NbIr8 in I4/mmm, tetragonal, neutral iridium vacancy defect (next to 11 Ir and 1 Nb), 27-atom supercell | MS0 | near-Fermi-level density of states (DOS, window half-width ≈ 0.4 eV) 0.946 states/eV per atom